## methylated silica glass (SiCOH) with three Si atoms for every two methyl groups (simulation cell Si27C18O45H54), reaction Si-CH3 + H2 → Si-H + CH4 of one molecule with one Si-CH3 bond, at one 1.83 Å bond picked as typical, with the attacked Si bonded to 3 O and 1 C, and the leaving C to 3 H and 1 Si at angles of 109°, 111° and 112° to the bond, at the transition state
r²SCAN+rVV10 results
remark: the glass is a bond-switching model; other bonds change too
Bader effective charge of the Si being attacked: 3.19 e
atoms-in-molecules (AIM) net charge of the leaving carbon: -0.55 e
partial charge (Bader) on the attacking H of the molecule: -0.50 e
Bader charge q(H) of the transferred atom: 0.11 e

## Na2Si2O5 in the amorphous state, reaction Si-O + H2O → Si-OH + H-O of one molecule with one Si-O bond, at one 1.63 Å bond picked as typical, with the attacked Si bonded to 4 O, and the leaving O to 2 Si and 1 Na at angles of 117° and 122° to the bond, with the molecule beside it, before it reacts
r²SCAN+rVV10 results
remark: a learned potential made the glass; other bonds change too
Bader effective charge of the Si being attacked: 3.26 e
atoms-in-molecules (AIM) net charge of the leaving oxygen: -1.65 e
Bader charge on the O atom of the molecule: -1.31 e
Bader charge q(H) of the transferred atom: 0.65 e

## OSG (SiCOH) with one methyl group per Si atom (modeled as Si22C22O33H66), reaction Si-O + HBr → Si-Br + H-O of one molecule with one Si-O bond, at one 1.64 Å bond picked for a low transition state, with the attacked Si bonded to O at 1.61, O at 1.64, O at 1.64 and C at 1.84 Å, and the leaving O to 2 Si at an angle of 127° to the bond, at the transition state
r²SCAN+rVV10 results
remark: the glass is a bond-switching model
Bader effective charge of the Si being attacked: 2.97 e
atoms-in-molecules (AIM) net charge of the leaving oxygen: -1.49 e
Bader charge on the Br atom of the molecule: -0.68 e
Bader charge q(H) of the transferred atom: 0.65 e

## hydrogenated amorphous silicon carbide (SiC:H) with 42% H (modelled as Si40C44H60), reaction Si-CH3 + H2 → Si-H + CH4 of one molecule with one Si-CH3 bond, at one 1.88 Å bond picked as typical, with the attacked Si bonded to 4 C, and the leaving C to 3 H and 1 Si at angles of 109°, 112° and 113° to the bond, at the transition state
r²SCAN+rVV10 results
remark: the glass is a bond-switching model; other bonds change too
Bader effective charge of the Si being attacked: 2.70 e
atoms-in-molecules (AIM) net charge of the leaving carbon: -0.50 e
partial charge (Bader) on the attacking H of the molecule: -0.55 e
Bader charge q(H) of the transferred atom: 0.10 e

## amorphous SiO2 with one OH group per six Si atoms (Si36O75H6 model), reaction Si-OH + H2O → Si-OH + H2O of one molecule with one Si-OH bond, at one 1.6 Å bond picked as typical, with the attacked Si bonded to 4 O, and the leaving O to 1 H and 1 Si at an angle of 126° to the bond, in the product
r²SCAN+rVV10 results
remark: the glass is a bond-switching model
Bader effective charge of the Si being attacked: 3.26 e
Bader charge on the O atom of the molecule: -1.46 e

## Hf2Si2O5N2 in the amorphous state, reaction Si-N + HF → Si-F + H-N of one molecule with one Si-N bond, at one 1.68 Å bond picked as typical, with the attacked Si bonded to 3 O and 1 N, and the leaving N to 2 Si and 1 Hf at angles of 117° and 121° to the bond, before the molecule comes
r²SCAN+rVV10 results
remark: a learned potential made the glass
Bader effective charge of the Si being attacked: 3.20 e
atoms-in-molecules (AIM) net charge of the leaving nitrogen: -2.16 e

## hydrogenated amorphous silicon (a-Si:H) containing 10% hydrogen (H12Si108 supercell), reaction Si-H + H2 → Si-H + H2 of one molecule with one Si-H bond, at one 1.5 Å bond picked as typical, with the attacked Si bonded to H at 1.50, Si at 2.38, Si at 2.39 and Si at 2.41 Å, and the leaving H to 1 Si, with the molecule beside it, before it reacts
r²SCAN+rVV10 results
remark: a learned potential made the glass
Bader effective charge of the Si being attacked: 0.60 e
atoms-in-molecules (AIM) net charge of the leaving hydrogen: -0.64 e
partial charge (Bader) on the attacking H of the molecule: 0.00 e
Bader charge q(H) of the transferred atom: -0.03 e

## Si36N22C28H54 model of a-SiCN:H at 39 at% H, reaction Si-CH3 + NH3 → Si-NH2 + CH4 of one molecule with one Si-CH3 bond, at one 1.87 Å bond picked as typical, with the attacked Si bonded to 2 N and 2 C, and the leaving C to 3 H and 1 Si at angles of 110°, 111° and 113° to the bond, at the transition state
r²SCAN+rVV10 results
remark: the glass is a bond-switching model
Bader effective charge of the Si being attacked: 2.94 e
atoms-in-molecules (AIM) net charge of the leaving carbon: -0.46 e
Bader charge on the N atom of the molecule: -1.50 e
Bader charge q(H) of the transferred atom: 0.49 e

## Si4O5N2 in the amorphous state, reaction Si-N + HF → Si-F + H-N of one molecule with one Si-N bond, at one 1.62 Å bond picked for a low transition state, with the attacked Si bonded to 3 N and 1 O, and the leaving N to 2 Si at an angle of 142° to the bond, with the molecule beside it, before it reacts
r²SCAN+rVV10 results
remark: a learned potential made the glass
Bader effective charge of the Si being attacked: 3.09 e
atoms-in-molecules (AIM) net charge of the leaving nitrogen: -2.21 e
Bader charge on the F atom of the molecule: -0.80 e
Bader charge q(H) of the transferred atom: 0.73 e

## hydrogenated amorphous silicon carbonitride (SiCN:H) with 21% H (modelled as Si46N32C26H28), reaction Si-H + H2O → Si-OH + H2 of one molecule with one Si-H bond, at one 1.46 Å bond picked as typical, with the attacked Si bonded to 1 H and 3 N, and the leaving H to 1 Si, before the molecule comes
r²SCAN+rVV10 results
remark: the glass is a bond-switching model
Bader effective charge of the Si being attacked: 2.98 e
atoms-in-molecules (AIM) net charge of the leaving hydrogen: -0.67 e

## amorphous Si44N62H26 (a model of SiN:H at 20 at.% H concentration), reaction Si-N + H2O → Si-OH + H-N of one molecule with one Si-N bond, at one 1.79 Å bond picked for a low transition state and for a low product, with the attacked Si bonded to 1 H and 3 N, and the leaving N to 1 H and 2 Si at angles of 109° and 136° to the bond, at the transition state
r²SCAN+rVV10 results
remark: the glass is a bond-switching model
Bader effective charge of the Si being attacked: 3.04 e
atoms-in-molecules (AIM) net charge of the leaving nitrogen: -1.86 e
Bader charge on the O atom of the molecule: -1.40 e
Bader charge q(H) of the transferred atom: 0.64 e

## FSG (SiOF) with 7 at.% F (modeled as Si36F8O68), reaction Si-O + H2O → Si-OH + H-O of one molecule with one Si-O bond, at one 1.63 Å bond picked for a low transition state and for a low product, with the attacked Si bonded to 4 O, and the leaving O to 2 Si at an angle of 123° to the bond, before the molecule comes
r²SCAN+rVV10 results
remark: the glass is a bond-switching model
Bader effective charge of the Si being attacked: 3.26 e
atoms-in-molecules (AIM) net charge of the leaving oxygen: -1.63 e

## amorphous SiBCN with 8% H (modelled as Si28B24N54C8H10), reaction Si-N + H2 → Si-H + H-N of one molecule with one Si-N bond, at one 1.86 Å bond picked for a low transition state, with the attacked Si bonded to 3 N and 1 C, and the leaving N to 3 Si at angles of 107° and 119° to the bond, with the molecule beside it, before it reacts
r²SCAN+rVV10 results
remark: the glass is a bond-switching model
Bader effective charge of the Si being attacked: 2.90 e
atoms-in-molecules (AIM) net charge of the leaving nitrogen: -2.25 e
partial charge (Bader) on the attacking H of the molecule: -0.02 e
Bader charge q(H) of the transferred atom: 0.02 e

## organosilicate glass (SiCOH) with CH2 as a quarter of its bridges (modelled as Si32C16O48H32), reaction Si-C + H2O → Si-OH + H-C of one molecule with one Si-C bond, at one 1.86 Å bond picked as typical, with the attacked Si bonded to 3 O and 1 C, and the leaving C to 2 H and 2 Si at angles of 106°, 109° and 117° to the bond, in the product
r²SCAN+rVV10 results
remark: the glass is a bond-switching model
Bader effective charge of the Si being attacked: 3.26 e
atoms-in-molecules (AIM) net charge of the leaving carbon: -0.68 e
Bader charge on the O atom of the molecule: -1.45 e
Bader charge q(H) of the transferred atom: 0.06 e

## densified amorphous SiO2, reaction Si-O + HF → Si-F + H-O of one molecule with one Si-O bond, at one 1.65 Å bond picked for a low transition state, with the attacked Si bonded to 4 O, and the leaving O to 2 Si at an angle of 124° to the bond, with the molecule beside it, before it reacts
r²SCAN+rVV10 results
remark: the glass is a bond-switching model
Bader effective charge of the Si being attacked: 3.27 e
atoms-in-molecules (AIM) net charge of the leaving oxygen: -1.62 e
Bader charge on the F atom of the molecule: -0.81 e
Bader charge q(H) of the transferred atom: 0.74 e

## phosphorus-doped oxide (PSG) with 1 P per 8 Si (Si32P4O74 cell), reaction Si-O + HF → Si-F + H-O of one molecule with one Si-O bond, at one 1.6 Å bond picked for a low transition state, with the attacked Si bonded to 4 O, and the leaving O to 2 Si at an angle of 147° to the bond, in the product
r²SCAN+rVV10 results
remark: the glass is a bond-switching model; the molecule splits at another bond first
Bader effective charge of the Si being attacked: 3.27 e
atoms-in-molecules (AIM) net charge of the leaving oxygen: -1.47 e
Bader charge on the F atom of the molecule: -0.86 e
Bader charge q(H) of the transferred atom: 0.67 e

## borophosphosilicate glass (Si28B6P4O75, B:P:Si = 3:2:14), reaction Si-O + H2O → Si-OH + H-O of one molecule with one Si-O bond, at one 1.64 Å bond picked as typical, with the attacked Si bonded to 4 O, and the leaving O to 2 Si at an angle of 128° to the bond, at the transition state
r²SCAN+rVV10 results
remark: the glass is a bond-switching model; a higher saddle may lie on the way
Bader effective charge of the Si being attacked: 3.27 e
atoms-in-molecules (AIM) net charge of the leaving oxygen: -1.55 e
Bader charge on the O atom of the molecule: -1.39 e
Bader charge q(H) of the transferred atom: 0.68 e

## borosilicate glass with four B to 15 Si (modelled as Si30B8O72), reaction Si-O + HF → Si-F + H-O of one molecule with one Si-O bond, at one 1.63 Å bond picked for a low transition state, with the attacked Si bonded to 4 O, and the leaving O to 2 Si at an angle of 133° to the bond, at the transition state
r²SCAN+rVV10 results
remark: the glass is a bond-switching model
Bader effective charge of the Si being attacked: 3.26 e
atoms-in-molecules (AIM) net charge of the leaving oxygen: -1.56 e
Bader charge on the F atom of the molecule: -0.81 e
Bader charge q(H) of the transferred atom: 0.69 e

## a-SiOₓ (x = 1.5, Si44O66 model), reaction Si-Si + NH3 → Si-NH2 + H-Si of one molecule with one Si-Si bond, at one 2.42 Å bond picked for a low transition state, with the attacked Si bonded to 2 O and 2 Si, and the leaving Si to 2 O and 2 Si at angles of 102°, 111° and 117° to the bond, in the product
r²SCAN+rVV10 results
remark: the glass is a bond-switching model
Bader effective charge of the Si being attacked: 2.52 e
atoms-in-molecules (AIM) net charge of the leaving silicon: 2.36 e
Bader charge on the N atom of the molecule: -1.69 e
Bader charge q(H) of the transferred atom: -0.65 e

## MgSiO3 in the amorphous state, reaction Si-O + H2O → Si-OH + H-O of one molecule with one Si-O bond, at one 1.62 Å bond picked as typical, with the attacked Si bonded to 4 O, and the leaving O to 2 Si at an angle of 122° to the bond, at the transition state
r²SCAN+rVV10 results
remark: a learned potential made the glass; other bonds change too; the highest of 2 saddles; the attacked bond doesn't fully break
Bader effective charge of the Si being attacked: 3.22 e
atoms-in-molecules (AIM) net charge of the leaving oxygen: -1.57 e
Bader charge on the O atom of the molecule: -1.40 e
Bader charge q(H) of the transferred atom: 0.69 e

## methyl-terminated OSG (SiCOH) with Me/Si ≈ 0.33 (Si30C10O55H30 cell), reaction Si-O + NH3 → Si-NH2 + H-O of one molecule with one Si-O bond, at one 1.62 Å bond picked for a low transition state, with the attacked Si bonded to 4 O, and the leaving O to 2 Si at an angle of 122° to the bond, before the molecule comes
r²SCAN+rVV10 results
remark: the glass is a bond-switching model
Bader effective charge of the Si being attacked: 3.26 e
atoms-in-molecules (AIM) net charge of the leaving oxygen: -1.63 e

## Si2N2O in the amorphous state, reaction Si-N + HF → Si-F + H-N of one molecule with one Si-N bond, at one 1.75 Å bond picked as typical, with the attacked Si bonded to 1 O and 3 N, and the leaving N to 3 Si at angles of 87° and 134° to the bond, with the molecule beside it, before it reacts
r²SCAN+rVV10 results
remark: a learned potential made the glass
Bader effective charge of the Si being attacked: 3.13 e
atoms-in-molecules (AIM) net charge of the leaving nitrogen: -2.26 e
Bader charge on the F atom of the molecule: -0.80 e
Bader charge q(H) of the transferred atom: 0.75 e

## silicon-rich amorphous SiN:H containing 13 at.% hydrogen (modeled as Si52N56H16), reaction Si-H + HF → Si-F + H2 of one molecule with one Si-H bond, at one 1.47 Å bond picked for a low transition state, with the attacked Si bonded to 1 H and 3 N, and the leaving H to 1 Si, before the molecule comes
r²SCAN+rVV10 results
remark: the glass is a bond-switching model
Bader effective charge of the Si being attacked: 2.99 e
atoms-in-molecules (AIM) net charge of the leaving hydrogen: -0.66 e